K4AgF5 (I4/m); r2SCAN shifted to the HSE06 gap; refractive index in the long-wavelength limit: 1.46; high-frequency dielectric constant: 2.14; RI at 589 nm: 1.47; Δn(λ → ∞): 0.008; birefringence value (Δn) at λ = 589 nm: 0.010; Abbe's number: 71
Na2HgZnBr6 (R32); r2SCAN+rVV10 shifted to the HSE06 gap; refractive index in the long-wavelength limit: 1.84; high-frequency dielectric constant: 3.40; RI at 589 nm: 1.90; Δn(λ → ∞): 0.213; birefringence value (Δn) at λ = 589 nm: 0.251; Abbe's number: 20
monoclinic Br6 Fr1 I1 (C2/m, No. 12); r2SCAN+rVV10 shifted to the HSE06 gap; refractive index in the long-wavelength limit: 2.42; high-frequency dielectric constant: 5.86; RI at 589 nm: 3.84; Δn(λ → ∞): 0.595; birefringence value (Δn) at λ = 589 nm: 2.559; direct optical absorption onset E_onset at 1 μm⁻¹: 1.88 eV
tetragonal F4 Np1 O1 (I4/m, No. 87); r2SCAN+rVV10 shifted to the HSE06 gap; refractive index in the long-wavelength limit: 1.88; high-frequency dielectric constant: 3.53; RI at 589 nm: 1.93; Δn(λ → ∞): 0.311; birefringence value (Δn) at λ = 589 nm: 0.359; Abbe's number: 24
Cs5AuBi2 (R-3m); r2SCAN shifted to the HSE06 gap with spin–orbit coupling; refractive index in the long-wavelength limit: 2.82; high-frequency dielectric constant: 7.94; RI at 589 nm: 3.40; Δn(λ → ∞): 0.532; birefringence value (Δn) at λ = 589 nm: 0.926; direct optical absorption onset E_onset at 1 μm⁻¹: 1.28 eV
Ca2CdO3 (Immm); r2SCAN shifted to the HSE06 gap; refractive index in the long-wavelength limit: 1.95; high-frequency dielectric constant: 3.81; RI at 589 nm: 2.00; Δn(λ → ∞): 0.014; birefringence value (Δn) at λ = 589 nm: 0.016; Abbe's number: 29
Ag2PtI6 (P-31m); r2SCAN+rVV10 shifted to the HSE06 gap; refractive index in the long-wavelength limit: 2.67; high-frequency dielectric constant: 7.11; RI at 589 nm: 2.65; Δn(λ → ∞): 0.172; birefringence value (Δn) at λ = 589 nm: 0.499; direct optical absorption onset E_onset at 1 μm⁻¹: 1.42 eV
C12H24Br8Fe3N24 (P-3); r2SCAN+rVV10 shifted to the HSE06 gap; refractive index in the long-wavelength limit: 1.75; high-frequency dielectric constant: 3.05; RI at 589 nm: 1.79; Δn(λ → ∞): 0.061; birefringence value (Δn) at λ = 589 nm: 0.064; direct optical absorption onset E_onset at 1 μm⁻¹: 2.66 eV